{"formula": "Nb", "sg": "Im-3m", "case": "interstitial Ag", "xc": "r2SCAN meta-GGA", "Bader charge on Ag [e]": -1.20, "local magnetic moment on Ag [Bohr magnetons]": 0, "Ω_rel [Å^3]": 26.5, "minimum Ag-Nb distance [angstrom]": 2.42}